Formula & Symmetry & Theory & Result \\
\hline
Rb₃Ag₂CdCl₉ & P3̄m1 & r²SCAN+rVV10 & absorptive part of the interband relative permittivity at 3 eV 0.04; absorptive part of the interband relative permittivity at 5 eV 1.0 \\
Mg₂MnRh₅B₂ & P4/mbm & r2SCAN & magnetic moment per atom 0.00 μ_B/atom \\
Y₂MnC₂ & Pnma & r2SCAN & volume scaling exponent of the magnetic moment 4.52; incompressibility K 111 GPa \\
C₂₂H₂₄N₂O₈ & P1̄ & r²SCAN+rVV10 shifted to the HSE06 gap & calculated excess of the optical onset over the energy gap 0.00 eV; lowest photon energy with direct absorption coefficient α_dir ≥ 10 μm⁻¹ 2.75 eV; absorption coefficient at 589 nm from direct transitions 0.00 per μm; limiting efficiency of a 0.5-micrometre-thick solar cell based on the direct absorption spectrum 7.7 % \\
NbZn₇ & Fm3̄m & r2SCAN & absorption cross section per unit volume of a small sphere in water from 400 to 700 nm 9.7 μm²/μm³; absorption cross section per unit volume of a small sphere in water from 700 to 1350 nm 6.6 μm²/μm³ \\
Tl₃La₂CeS₆ & C2/m & r²SCAN+rVV10 & opposite-spin valence band edge below the VBM 1.05 eV; fully spin-polarised energy range at the bottom of the conduction band 0.26 eV \\
Sr₂PtBi₂ & C2/m & r²SCAN+rVV10 & plasma frequency 2.43 eV; Fermi velocity v_F (rms) 4.38 ×10⁵ m/s; product of electrical resistivity ρ and carrier mean free path λ 39.7 ×10⁻¹⁶ Ω m²; ω_p,min 1.94 eV; maximum plasma frequency 2.96 eV; resistivity–mean free path product along the best axis 28.6 ×10⁻¹⁶ Ω m² \\
TaVMo₆ & P4/mmm & r2SCAN & modulus of rigidity (G) 110 GPa; elastic modulus (E) 288 GPa; ν 0.31; mass per unit volume 10.8 g/cc; incompressibility K 256 GPa; universal anisotropy factor A_U 0.35 \\